First-principles data

Compound, Symmetry, Theory, Remark, Result
half-Heusler MgCuSb, -, r²SCAN with spin–orbit coupling, "The undoped crystal's own electrons and holes change the coefficient by 10 μV/K or more up to 10²¹ per cm³ at 300 K, up to 10²¹ at 600 K and up to 10²¹ at 900 K, and the second set's often at heavier doping and lower temperature too. Those values hang on the overlap, and on giving electrons and holes the same relaxation time. r2SCAN can close a real gap. HSE06 gives these bands no gap", S_undoped(300 K) with DOS scattering 0 μV K⁻¹; S_undoped(600 K) with DOS scattering 2 μV K⁻¹; S_undoped(900 K) with DOS scattering 5 μV K⁻¹
Cd4SeS3, Pmn21, r²SCAN with spin–orbit coupling, -, S_undoped(900 K) with DOS scattering -817 μV K⁻¹
rhombohedral Cu3 Nb1 S1 Te3, R3m, r²SCAN with spin–orbit coupling, "The undoped crystal's own electrons and holes change the coefficient by 10 μV/K or more up to 10¹⁸ per cm³ at 900 K, and the second set's often at heavier doping and lower temperature too. Those values hang on the gap, and on giving electrons and holes the same relaxation time. r2SCAN usually makes a gap too narrow. HSE06 gives these bands a gap of 1.39 eV", S_undoped(600 K) with DOS scattering 785 μV K⁻¹; S_undoped(900 K) with DOS scattering 520 μV K⁻¹
monoclinic Bi2 O4 Zn1, C2/m, r²SCAN with spin–orbit coupling, -, S_undoped(900 K) with DOS scattering -864 μV K⁻¹
monoclinic Pb1 Se3, P2₁/m, HSE06 with spin–orbit coupling, -, S_undoped(300 K) with DOS scattering -345 μV K⁻¹; S_undoped(600 K) with DOS scattering -168 μV K⁻¹; S_undoped(900 K) with DOS scattering -80 μV K⁻¹
hexagonal As1 La1 Pd1, P6₃/mmc, HSE06 with spin–orbit coupling, -, S_undoped(300 K) with DOS scattering 101 μV K⁻¹; S_undoped(600 K) with DOS scattering 89 μV K⁻¹; S_undoped(900 K) with DOS scattering 69 μV K⁻¹
orthorhombic Sn4 Sr1 Te5, Immm, r²SCAN with spin–orbit coupling, "The undoped crystal's own electrons and holes change the coefficient by 10 μV/K or more up to 10¹⁸ per cm³ at 600 K and up to 10¹⁹ at 900 K, and the second set's often at heavier doping and lower temperature too. Those values hang on the gap, and on giving electrons and holes the same relaxation time. r2SCAN usually makes a gap too narrow. HSE06 gives these bands a gap of 0.48 eV", S_undoped(300 K) with DOS scattering 324 μV K⁻¹; S_undoped(600 K) with DOS scattering 199 μV K⁻¹; S_undoped(900 K) with DOS scattering 123 μV K⁻¹
Sc2SiS, R-3m, HSE06 with spin–orbit coupling, -, S_undoped(300 K) with DOS scattering -10 μV K⁻¹; S_undoped(600 K) with DOS scattering -21 μV K⁻¹; S_undoped(900 K) with DOS scattering -30 μV K⁻¹
WS2, P-6m2, HSE06 with spin–orbit coupling, -, S_undoped(900 K) with DOS scattering 635 μV K⁻¹
LuAuGe, P63mc, r²SCAN with spin–orbit coupling, "The undoped crystal's own electrons and holes change the coefficient by 10 μV/K or more up to 10²⁰ per cm³ at 300 K, up to 10²⁰ at 600 K and up to 10²⁰ at 900 K, and the second set's often at heavier doping and lower temperature too. Those values, of which some even have their sign reversed, hang on the overlap, and on giving electrons and holes the same relaxation time. r2SCAN can close a real gap", S_undoped(300 K) with DOS scattering 104 μV K⁻¹; S_undoped(600 K) with DOS scattering 65 μV K⁻¹; S_undoped(900 K) with DOS scattering 47 μV K⁻¹
rhombohedral Ge1 Mg4 Sn1, R-3m, HSE06 with spin–orbit coupling, -, S_undoped(300 K) with DOS scattering 118 μV K⁻¹; S_undoped(600 K) with DOS scattering 33 μV K⁻¹; S_undoped(900 K) with DOS scattering 1 μV K⁻¹
rhombohedral Al1 Si1 Te1, R-3m, HSE06 with spin–orbit coupling, -, S_undoped(900 K) with DOS scattering 706 μV K⁻¹
tetragonal Be1 Cu2 Ge1 Te4, I-4, HSE06 with spin–orbit coupling, -, S_undoped(300 K) with DOS scattering -315 μV K⁻¹; S_undoped(600 K) with DOS scattering -146 μV K⁻¹; S_undoped(900 K) with DOS scattering -63 μV K⁻¹
rhombohedral Fe1 Ni1 Sb2 Ti2, R3m, r²SCAN with spin–orbit coupling, "The undoped crystal's own electrons and holes change the coefficient by 10 μV/K or more up to 10¹⁹ per cm³ at 900 K, and the second set's often at heavier doping and lower temperature too. Those values hang on the gap, and on giving electrons and holes the same relaxation time. HSE06 gives these bands a gap of 1.50 eV", S_undoped(600 K) with DOS scattering 715 μV K⁻¹; S_undoped(900 K) with DOS scattering 429 μV K⁻¹
rhombohedral Ga1 In1 O6 Zn3, R3m, r²SCAN with spin–orbit coupling, -, S_undoped(900 K) with DOS scattering -849 μV K⁻¹
monoclinic InSe, -, HSE06 with spin–orbit coupling, -, S_undoped(900 K) with DOS scattering -268 μV K⁻¹